DFT results

Calculations on Ba₃LaN₈Ti₂Zr₂ (space group #8) with r2SCAN+rVV10 yield a reflectance difference between polarizations at 1550 nm of 74 points.

With r2SCAN+rVV10, we obtain for DyMg2S3 (space group P-3m1) a reflectance difference between polarizations at 1550 nm of 79 points.